Simulation summary

Formula  Symmetry  Case  Method  Theoretical smallest direct gap [eV]
MgZnSc4N4F4  F-43m  -  GGA-PBE  1.913
copper(I) tetrathiomolybdate  -  2D sheet  GGA-PBEsol  1.679